formula & space group & system & method & remark & result \\
\hline
ZrNbMn2 intermetallic & #225 & - & r²SCAN & - & a-axis length 6.229 Å; calculated density 8.079 g/cm3; ⟨d_NN⟩ 2.697 Å; shortest interatomic distance d_min 2.697 Å \\
NaPbIrH6 (sodium lead iridium hydride) & #216 & Mn on the Ir site (MnIr), sublattice concentration 1/4 & r²SCAN+rVV10 & - & energy of substitution 2.47 eV \\
Ag4Cu intermetallic & - & thin (001)-oriented layer, ~11 Å thick ({103} of the parent tetragonal lattice), outermost Ag replaced by Au & DFT-LDA & - & calculated energy band gap 0.00 eV \\
CrRh2Te4 & C2/m & - & MACE-MPA-0 (machine-learned potential) & - & heat of formation -0.35 eV/atom \\
Hf2Mn3Ga intermetallic & #194 & (10-10) slab, slab thickness = 8.5 Å & PBEsol+DMFT & - & largest screened d-shell local moment in the paramagnetic phase 3.389 μ_B; max. instantaneous d moment 3.562 μ_B \\
CoAlSi (cobalt aluminum silicide) & #216 & - & SOGGA & - & density of states N(E) averaged over approximately E_F ± 0.4 eV 0.643 states/eV per atom \\
ordered CdSe0.2Te0.8 (100) surface & #119 & slab thickness = 4.5 Å & GGA-PBEsol & - & surface energy per unit area 0.24 J/m2 \\
MnIr4 intermetallic & #87 & - & GGA-PBEsol & not the ground state & min. optical phonon freq. at Γ (imag. as negative) 129.6 cm^-1 \\
Cu2CoBr4 (copper cobalt bromide) & #121 & (101) slab, slab thickness = 4.9 Å & r²SCAN & - & magnetic moment per atom 0.43 μB per atom \\
SrAuP (strontium gold phosphide) & #47 & neutral antisite Au on the P sublattice (AuP), simulation box of 24 atoms & r²SCAN & - & average displacement of first-nearest-neighbor atoms away from the defect site 0.189 Å; largest displacement of a host atom 0.209 Å \\
Hf3Zr2CN4 & R3m & neutral N vacancy (site 2 of 4), 30-atom cell & SOGGA & - & density of states N(E) averaged over approximately E_F ± 0.4 eV 0.291 states/eV per atom \\
Pt2Ni3Al5 intermetallic & #123 & (110) slab, slab thickness = 4.2 Å & HSE & doubtful: it includes the strain energy of another functional's geometry & surface energy per unit area 1.53 J/m2 \\
Li4CaSb2 (lithium calcium antimonide) & #166 & Mn on the Li site (MnLi) (11-fold site), sublattice concentration 1/28 & GGA-PBEsol & doubtful: the moment doesn't fit the electron count, so bands are partly filled on this k-mesh & total spin moment per cell 4.75 μ_B; maximum local spin moment 4.006 μ_B \\
K4Y2Sb2Se7I & Cm & close pair & GGA-PBEsol & doubtful & pair interaction energy (negative = attractive) -0.070 eV \\
rock salt ScSe & #225 & Zn on the Sc site (ZnSc), sublattice concentration 1/16 & GGA-PBEsol & - & density of states N(E) averaged over approximately E_F ± 0.4 eV 0.562 states/eV per atom \\
TiTa intermetallic & #65 & (100) slab, slab thickness = 4.6 Å & r²SCAN & - & electron work function 4.46 eV \\
Co5Cu intermetallic & #6 & - & GGA-PBEsol & doubtful: it relaxed to a cell whose proportions differ from the given one's by over 8% & density of states N(E) averaged over approximately E_F ± 0.4 eV 0.927 states/eV per atom; spin polarization ratio near the Fermi energy -53.24 %; maximum local spin moment 1.580 μ_B \\
Ba2AgZn3In4 intermetallic & #21 & Cd on the In site (CdIn) (site 2 of 3), sublattice concentration 1/12 & r²SCAN & - & energy of substitution 0.30 eV \\
ordered GaAs0.625Sb0.375 & #81 & neutral antisite Ga on the Sb sublattice (GaSb) (site 1 of 2), pure-element reservoirs, 32-atom supercell & WC & doubtful: it includes the strain energy of another functional's geometry & formation energy E_f 1.19 eV \\
Pd5Ag intermetallic & #123 & - & HSE03 & - & calculated energy band gap 0.00 eV \\
modified spinel Mg2SiO4 & - & Ga on the Si site (GaSi), sublattice concentration 1/4 & r²SCAN & - & total spin moment per cell 1 μ_B; maximum local spin moment 0.497 μ_B \\
ordered Sn0.25Ge0.625Si0.125 & #25 & - & HSE & - & calculated largest eigenvalue gap in the neighborhood of the Fermi level 0.211 eV; calculated HOMO-LUMO energy gap ΔE_HL 0.211 eV \\
Ta2W & - & (001) film, about 10 Å thick, with V for the outermost Ta & PBEsol+DMFT & - & largest screened d-shell local moment in the paramagnetic phase 0.848 μ_B; max. instantaneous d moment 2.111 μ_B; quasiparticle mass enhancement 1.532 \\
La4PoTe3 & #221 & neutral Te vacancy defect (VTe), pure-element reservoirs, 32-atom supercell & GGA-PBEsol & - & formation energy E_f 4.12 eV \\